r²SCAN predicts that orthorhombic Y$_{3}$Cu$_{5}$ in Pnma, orthorhombic has a shear modulus of 20 GPa and an elastic modulus of 55 GPa.
r2SCAN+rVV10 predicts that orthorhombic Cs$_{2}$ZnHfS$_{4}$ in Fddd, orthorhombic has a cell volume per atom of 31 Å³ per atom.
r²SCAN gives the (0 0 1) facet of monoclinic Nb$_{2}$Ag$_{2}$Hg$_{7}$Pb$_{5}$S$_{4}$ in Pm, monoclinic a surface energy σ of 0.2 J/m2.
r²SCAN predicts that the (0001) facet of trigonal Ti$_{3}$B$_{16}$O$_{6}$N$_{16}$ in P-3, trigonal has a surface energy σ of 0.1 J/m2.
r²SCAN gives rhombohedral Li$_{2}$GaAlO$_{4}$ in R-3m, rhombohedral a formation enthalpy of -2.6 eV/atom.
PET-MAD, by heating in classical dynamics gives cubic perovskite SrNbO$_{3}$ in Pm-3m, cubic (temperature: 1600) a temperature of the first symmetry change of the time-averaged structure in molecular dynamics with a universal interatomic potential of 150 K.
r2SCAN+rVV10 predicts that trigonal K$_{2}$Na$_{4}$Sr$_{12}$O$_{15}$ in P-3m1, trigonal has a calculated E$_{gap}$ of 1.3 eV.
HSE06 with spin-orbit coupling predicts that CaSc2Se4 in P2/m has a calculated E$_{gap}$ of 1.4 eV.
r²SCAN predicts that the (0 0 1) facet of tetragonal CaCu$_{9}$In$_{2}$ in P4/mbm, tetragonal has a surface energy σ of 1.2 J/m2.
r²SCAN predicts that the (0 1 0) facet of orthorhombic Cr$_{2}$B$_{9}$P$_{13}$ in Amm2, orthorhombic has a surface energy σ of 0.6 J/m2.
r2SCAN+rVV10 predicts that tetragonal SrCa$_{2}$SnTe$_{4}$ in P4/mmm, tetragonal has a shear modulus of 25 GPa and an elastic modulus of 62 GPa.
HSE06 predicts that LiTl5Ag4S10 in C2/m has a calculated E$_{gap}$ of 0.0 eV.
r²SCAN gives Ba2B2O5 in P-1 a cell volume per atom of 16 Å³ per atom.
r²SCAN predicts that tetragonal Zr$_{4}$MoGe$_{3}$ in I4/mcm, tetragonal has a shear modulus of 75 GPa and an elastic modulus of 193 GPa.
r²SCAN predicts that tetragonal PdAu$_{4}$ in I4/m, tetragonal has a calculated E$_{gap}$ of 0.0 eV.
r²SCAN predicts that the (0 1 0) facet of orthorhombic ZrVIr in Amm2, orthorhombic has an electron work function of 4.0 eV.
PBEsol gives tetragonal Sc$_{2}$Pt$_{2}$In in P4$_{2}$/mnm, tetragonal a formation enthalpy of -1.0 eV/atom.
the study of doping limits (r2SCAN, against HSE06's band edges) gives monoclinic SrCaAgIO$_{6}$ in P2$_{1}$, monoclinic a lowest Fermi level attainable by p-type doping, referenced to the VBM of 1.01 eV.
r²SCAN predicts that monoclinic ScZrAl$_{19}$B$_{42}$ in Pm, monoclinic has a shear modulus of 117 GPa and an elastic modulus of 292 GPa.
r²SCAN gives LaSc8Mg23 in P4/mmm a formation enthalpy of 0.0 eV/atom.
r2SCAN+U predicts that a neutral vacancy on the O sublattice (V$_{\mathrm{O}}$) in monoclinic Na$_{2}$Mn$_{2}$Si$_{2}$O$_{7}$ in P2$_{1}$/c, monoclinic (O-rich limit) has an E$_{f}$ of 5.5 eV.
r²SCAN gives the (1 1 0) facet of cubic Tb$_{2}$Ni$_{2}$O$_{7}$ in Fd-3m, cubic (NSP calculation) (remark: may be polar) a surface energy σ of 1.4 J/m2.
r2SCAN+rVV10 predicts that bismuth-I has a shear modulus of 17 GPa and an elastic modulus of 44 GPa. Experiment gives it a shear modulus of 12 GPa (cast) and a Young's modulus of 31.7 GPa (in tension).
r²SCAN gives a neutral vacancy on the O sublattice (V$_{\mathrm{O}}$) in orthorhombic RbTaTeO$_{6}$ in Imma, orthorhombic a total magnetic moment change ΔM upon vacancy formation of 0.00 μ_B.